water attack on cluster-modeled SiBN (SiF3-NHBH2) with Si-N bond rupture in aqueous solution (pure water, 3 explicit water molecules added, via the associative pathway) was studied in LC-ωPBE-D3(BJ)/SMD//B3LYP-D4 (remark: this method missed its lab check; the change with temperature is unreliable; ωB97M-V's Si-N barriers are far below those from measured etch rates), where its log10 of the pseudo-first-order Eyring rate constant per bond in s⁻¹ at 80 °C in pure water equals 4.8 and its log10 of the pseudo-first-order Eyring rate constant per bond in s⁻¹ at 160 °C in pure water equals 4.8.
Within ωB97M-V/C-PCM//B3LYP-D4, the oxidation of SiH(SiH3)2-SiH3 (a cluster analogue of silicon) at its Si-Si linkage by H2O2 plus HCl in aqueous media (3 additional explicit water molecules, 1 M preassociated etchant, single-step oxidation) (remark: this method missed its lab check; another saddle is lower in this method) is found to have a base-10 logarithm of the per-bond Eyring rate in s⁻¹ at 25 °C and a pre-associated etchant concentration of 1 mol L⁻¹ of -14.2.
Within r²SCAN-D4/SMD//B3LYP-D4, Si-O bond breaking by H3PO4 + H3O⁺ (aqueous, SiO_xN_y cluster model Si(NH2)(OH)2-OSiH3) (3 additional explicit water molecules, 1 M preassociated etchant, associative pathway) (remark: this method missed its lab check; the change with temperature is unreliable; B3LYP-D4 and ωB97M-V disagree, so the saddle may be misplaced) is found to have a base-10 logarithm of the per-bond Eyring rate in s⁻¹ at 80 °C and a pre-associated etchant concentration of 1 mol L⁻¹ of 5.0 and a base-10 logarithm of the per-bond Eyring rate in s⁻¹ at 160 °C and a pre-associated etchant concentration of 1 mol L⁻¹ of 5.3.
the aqueous cleavage of the Si-Si bond of SiF3-SiH2PH2 (a cluster model of phosphorus-doped silicon) by OH⁻ (3 further explicit waters, etchant at 1 mol/L, associative path) was studied in ωB97M-V/C-PCM//B3LYP-D4 (remark: this method missed its lab check; the change with temperature is unreliable), where its log10 of the per-bond transition state theory rate in s⁻¹ at 80 °C in 1 M etchant equals 3.4.
Within LC-ωPBE-D3(BJ)/SMD//B3LYP-D4, H2O2-mediated Nb–O bond scission in the Nb2O5 model cluster NbO(OH)2-ONbO(OH)2 in water without cleavage of the etchant's O–O bond (3 additional explicit H₂O, etchant at 1 mol L⁻¹, path starting with binding of the new group at the metal center) (remark: this method missed its lab check; the change with temperature is unreliable; another path, with a much lower barrier, may be taken instead; rough, as its top isn't a saddle; the metal has fewer neighbors than in many solids, so may react far more easily than its film; the metal may hold too few waters; ωB97M-V's barriers on metals are below measured ones; forms with a further bridge, which can be much lower, were left out) is found to have a log10 of the per-bond transition state theory rate in s⁻¹ at 80 °C in 1 M etchant of 7.4.
the aqueous cleavage of the Si-Ge bond of Si(OH)-Ge at a corner of a ten-atom cage cut from silicon and capped with H, as on a (111) face, with Si elsewhere (a cluster model of SiGe) by HF2⁻ (plus 3 explicit H2O, etchant conc. 1 M, proceeding associatively) was studied in ωB97M-V/C-PCM//B3LYP-D4 (remark: this method missed its lab check; the change with temperature is unreliable; rough, as its top isn't a saddle; ωB97M-V's barriers for Ge and SiGe are far above those from measured etch rates), where its log10 of the per-bond transition state theory rate in s⁻¹ at 80 °C in 1 M etchant equals 3.6.
the Ge(SiH3)3-H cluster modelling SiGe, with its Ge-H bond oxidized by H2O2 + HF in aqueous solution (3 additional explicit water molecules, 1 M preassociated etchant, single-step oxidation) was studied in PBE0-D3(BJ)/SMD//B3LYP-D4 (remark: this method missed its lab check; the change with temperature is unreliable; B3LYP-D4 and ωB97M-V disagree, so the saddle may be misplaced; ωB97M-V's barriers for Ge and SiGe are far above those from measured etch rates), where its base-10 logarithm of the per-bond Eyring rate in s⁻¹ at 80 °C and a pre-associated etchant concentration of 1 mol L⁻¹ equals -5.5.
Within ωB97M-V/C-PCM//B3LYP-D4, HF-mediated aqueous Si-O bond scission in Si(C2H5)(CH3)2-OSiH3, modelling a silylated oxide or a low-k film (3 extra explicit H2O, [etchant] = 1 M, direct route, no adduct) (remark: this method missed its lab check; the change with temperature is unreliable) is found to have a log10 of the per-bond transition state theory rate in s⁻¹ at 80 °C in 1 M etchant of -6.4.
the aqueous cleavage of the Si-O bond of SiF-O at a corner of the cube Si8O12, whose other corners bear H (a cluster model of SiO2) by OH⁻ (3 further explicit waters, etchant at 1 mol/L, associative path) was studied in ωB97M-V/C-PCM//B3LYP-D4 (remark: this method missed its lab check; the change with temperature is unreliable), where its log10 of the per-bond transition state theory rate in s⁻¹ at 80 °C in 1 M etchant equals 3.0.
F⁻ etching of the B–N bond of B(NH2)2–NHB(NH2)2 in water, a cluster representation of boron nitride (plus 3 explicit H2O, etchant conc. 1 M, proceeding associatively) was studied in DLPNO-CCSD(T)/CBS//B3LYP-D4 plus ωB97M-V/SMD solvation (remark: this method missed its lab check; the change with temperature is unreliable), where its log10 of the per-bond transition state theory rate in s⁻¹ at 80 °C in 1 M etchant equals -7.4.
Within r²SCAN-D4/SMD//B3LYP-D4, the SiH(OH)2-H + CH3CO3H reaction (Si–H oxidation, aqueous) (extra explicit H2O: 3, etchant: 1 mol/L, reaction type: multistep oxidation) (remark: this method missed its lab check; the change with temperature is unreliable) is found to have a log10 of the per-bond transition state theory rate in s⁻¹ at 80 °C in 1 M etchant of 3.3.
Within ωB97M-V/C-PCM//B3LYP-D4, the aqueous cleavage of the Ga-N bond of Ga(OH)2(H2O)-NHGa(OH)2(H2O) (a cluster model of GaN) by acetic acid (3 further explicit waters, etchant at 1 mol/L, a path on which the metal first binds the new group) (remark: this method missed its lab check; the change with temperature is unreliable; the metal has fewer neighbors than in many solids, so may react far more easily than its film; the metal may hold too few waters; ωB97M-V's barriers on metals are below measured ones; forms with a further bridge, which can be much lower, were left out) is found to have a log10 of the per-bond transition state theory rate in s⁻¹ at 80 °C in 1 M etchant of 4.6.
Within ωB97M-V/C-PCM//B3LYP-D4, the aqueous cleavage of the Si-C bond of SiF3-CH2NH2 (a cluster model of a low-k film, as made or after a plasma) by HF (3 further explicit waters, etchant at 1 mol/L, associative path) (remark: this method missed its lab check; the change with temperature is unreliable) is found to have a log10 of the per-bond transition state theory rate in s⁻¹ at 80 °C in 1 M etchant of -4.7.
the cleavage of the Si–O bond by H3PO4 in water for the Si(OH)3-OSi(OH)3 cluster model of SiO2 (plus 3 explicit H2O, etchant conc. 1 M, proceeding associatively) was studied in ωB97M-V/C-PCM//B3LYP-D4 (remark: this method missed its lab check), where its log10 of the per-bond transition state theory rate in s⁻¹ at 25 °C in 1 M etchant equals 0.1.
Within PBE0-D3(BJ)/SMD//B3LYP-D4, the oxidation of the Ge–Ge bond in the Ge model cluster Ge(GeH3)2(OH)-GeH3 by aqueous H2O2 (microsolvated by 3 additional waters, 1 mol/L etchant, concerted oxidation) (remark: this method missed its lab check; the change with temperature is unreliable; another saddle is lower in this method; ωB97M-V's barriers for Ge and SiGe are far above those from measured etch rates) is found to have a log10 of the per-bond transition state theory rate in s⁻¹ at 80 °C in 1 M etchant of -9.9.
the oxidative attack of aqueous H2O2, accompanied by the H3O⁺ ion, on the Ga–As bond of the Ga(OH)2(H2O)-AsH2 cluster representing GaAs (3 additional explicit water molecules, 1 M preassociated etchant, stepwise oxidation) was studied in r²SCAN-D4/SMD//B3LYP-D4 (remark: this method missed its lab check; the change with temperature is unreliable; the metal has fewer neighbors than in many solids, so may react far more easily than its film; the metal may hold too few waters; ωB97M-V's barriers on metals are below measured ones), where its base-10 logarithm of the per-bond Eyring rate in s⁻¹ at 80 °C and a pre-associated etchant concentration of 1 mol L⁻¹ equals 4.4.
the Si-C bond-breaking step in wet etching of low-k SiCOH (modeled by the Si(OH)3-CH3 cluster) by aqueous OH⁻ (plus 2 explicit H2O, etchant conc. 1 M, proceeding associatively) was studied in LC-ωPBE-D3(BJ)/SMD//B3LYP-D4 (remark: this method missed its lab check; the change with temperature is unreliable; B3LYP-D4 and ωB97M-V disagree, so the saddle may be misplaced), where its log10 of the per-bond transition state theory rate in s⁻¹ at 80 °C in 1 M etchant equals -7.8.
Within ωB97M-V/SMD//B3LYP-D4, the aqueous oxidation of the Si-Si bond of SiH(OSiH3)2-SiH3 (a cluster model of silicon's native oxide) by HO2⁻ (3 further explicit waters, etchant at 1 mol/L, multistep oxidation) (remark: this method missed its lab check; the change with temperature is unreliable) is found to have a log10 of the per-bond transition state theory rate in s⁻¹ at 80 °C in 1 M etchant of 7.8.
Within ωB97M-V/C-PCM//B3LYP-D4, the aqueous cleavage of the Si-Ge bond of Si(OH)2-Ge on an edge of a ten-atom cage cut from silicon and capped with H, as on a (100) face, with Si elsewhere (a cluster model of SiGe) by OH⁻ (plus 3 explicit H2O, etchant conc. 1 M, proceeding associatively) (remark: this method missed its lab check; the change with temperature is unreliable; ωB97M-V's barriers for Ge and SiGe are far above those from measured etch rates) is found to have a log10 of the per-bond transition state theory rate in s⁻¹ at 80 °C in 1 M etchant of 4.7.
Within DLPNO-CCSD(T)/CBS//B3LYP-D4 plus ωB97M-V/SMD solvation, Al-O bond scission in Al(OH)2(H2O)-OSi(OH)3 (Al silicate cluster model) by aqueous HF in the presence of H3O⁺ (3 extra explicit H2O, [preassociated etchant] = 1 M, via initial coordination of the entering group to the metal) (remark: this method missed its lab check; the change with temperature is unreliable; the metal has fewer neighbors than in many solids, so may react far more easily than its film; the metal may hold too few waters; ωB97M-V's barriers on metals are below measured ones; forms with a further bridge, which can be much lower, were left out) is found to have a base-10 logarithm of the per-bond Eyring rate in s⁻¹ at 80 °C and a pre-associated etchant concentration of 1 mol L⁻¹ of 2.3.
Within ωB97M-V/C-PCM//B3LYP-D4, the aqueous cleavage of the Si-N bond of Si(OSiH3)3-NHSiH3 (a cluster model of silicon oxynitride) by water (helped by NH3) (3 further explicit waters, etchant at 1 mol/L, associative path) (remark: this method missed its lab check; the change with temperature is unreliable; ωB97M-V's Si-N barriers are far below those from measured etch rates) is found to have a log10 of the per-bond transition state theory rate in s⁻¹ at 80 °C in 1 M etchant of 1.0.
Within LC-ωPBE-D3(BJ)/SMD//B3LYP-D4, the aqueous cleavage of the In-O bond of In(OH)2(H2O)-OGa(OH)2(H2O) (a cluster model of an oxide of In, Ga, Zn or Sn, such as IGZO or ITO) by H2O2 (keeping its O-O bond) (3 further explicit waters, etchant at 1 mol/L, a path on which the metal first binds the new group) (remark: this method missed its lab check; the metal has fewer neighbors than in many solids, so may react far more easily than its film; the metal may hold too few waters; ωB97M-V's barriers on metals are below measured ones; forms with a further bridge, which can be much lower, were left out) is found to have a log10 of the per-bond transition state theory rate in s⁻¹ at 25 °C in 1 M etchant of 5.1.
the cleavage of the Si–O bond by HF in water for the SiH(GeH3)2-OH cluster model of SiGe (plus 3 explicit H2O, etchant conc. 1 M, proceeding associatively) was studied in r²SCAN-D4/SMD//B3LYP-D4 (remark: this method missed its lab check; the change with temperature is unreliable), where its log10 of the per-bond transition state theory rate in s⁻¹ at 80 °C in 1 M etchant equals 3.8.
Within LC-ωPBE-D3(BJ)/SMD//B3LYP-D4, the aqueous cleavage of the W-O bond of WO2(OH)-OWO2OH (a cluster model of WO3) by water (no further explicit waters, etchant at 1 mol/L, hydrolysis) (remark: this method missed its lab check; the change with temperature is unreliable; the metal has fewer neighbors than in many solids, so may react far more easily than its film; the metal may hold too few waters; ωB97M-V's barriers on metals are below measured ones; forms with a further bridge, which can be much lower, were left out) is found to have a log10 of the pseudo-first-order Eyring rate constant per bond in s⁻¹ at 80 °C in pure water of 7.9 and a log10 of the pseudo-first-order Eyring rate constant per bond in s⁻¹ at 160 °C in pure water of 7.8.